vdW-DF2 gives SiH4 on Mo(110) precovered with 0.5 ML O in threefold hollow sites, (2×1) cell (coverage 0.89 per nm², reacted: split into SiH3 (on O) and H (on Mo), 1 Si-H bond opened) (remark: not checked against measurements; other products may be lower) a reactive adsorption energy from the gas (negative if exothermic) of -0.87 eV. DD-PBE0 on HSE06 geometries predicts that Zn on In's site next to a vacancy of In in bixbyite In2O3 (Ia-3) (charge -1, spin 1/2, on the In site with 6 O at a mean 2.18 Å and the In site with 6 O at a mean 2.19 Å, about C1 symmetry, nucleus: In with 5 O at 2.09 to 2.20 Å, 3.36 Å from the atom with the most spin) has a quadrupole coupling eQVzz/h of ¹¹⁵In of 314 MHz and a net spin on the atom (in its Voronoi cell) of 0.000 electrons. scalar-relativistic PBE0 predicts that a neutral Mo atom interacting with a neutral Pd atom in vacuum (lowest electronic state found, classical scattering by the repulsive part of the potential, by centre-of-mass energy) (remark: not checked against measurements) has a momentum-transfer cross section (at 100 eV) of 4.60 Å², a momentum-transfer cross section (at 300 eV) of 3.04 Å², a momentum-transfer cross section (at 1000 eV) of 1.79 Å² and a momentum-transfer cross section (at 3000 eV) of 0.968 Å². r2SCAN+rVV10 gives O-precovered Ru(0001) (θ_O = 0.25 ML, hcp hollows, 2×2) with F adsorbed at 23.8 atoms/nm² (1.01 nm² cell) (remark: a rebuilt layer, which a real surface needn't reach; from a provisional projection) a mean ICOHP of the intact back bonds to O, Ru before the modification (surface Ru bonded to 1 F of the added atoms) of -1.48 eV and a mean ICOHP of the intact back bonds to O, Ru after the modification (surface Ru bonded to 1 F of the added atoms) of -1.59 eV. optB88-vdW//rev-vdW-DF2 gives the reaction SiCl2I2* → SiClI2* + Cl* on Si-terminated hexagonal MoSi2(10-11) (remark: the same calculation in rev-vdW-DF2 missed its lab check; an earlier saddle may be higher) an activation barrier from the adsorbed reactant of 0.50 eV and an energy of the transition state relative to the gas-phase reactant of -0.26 eV. rev-vdW-DF2 gives 3-layer MoS2 with AbA BcB AbA stacking (sites lettered from the bottom, anions in capitals) (remark: not checked against measurements) a valence band maximum relative to the vacuum above of -5.548 eV and a conduction band minimum relative to the vacuum above of -4.480 eV. ωB97X-D3(BJ) predicts that gaseous Te(iPr)Cl⁻ (doublet, anion of: chloro(isopropyl)tellurium) has a Hirshfeld charge on the Te atom of -0.19 e, a Hirshfeld charge on the isopropyl ligand of -0.25 e, a Hirshfeld charge on the Cl atom of -0.56 e, a Hirshfeld spin population on the Te atom of 0.73, a Hirshfeld spin population on the isopropyl ligand of 0.04 and a Hirshfeld spin population on the Cl atom of 0.22. r2SCAN on rescaled PBEsol geometries gives a free-standing 1.27 nm diameter [100] nanowire of CoAl (Pm-3m) (32 atoms per repeat, as Al16Co16) (remark: another spin state competes) a density of states at the Fermi level of 0.362 states/(eV atom).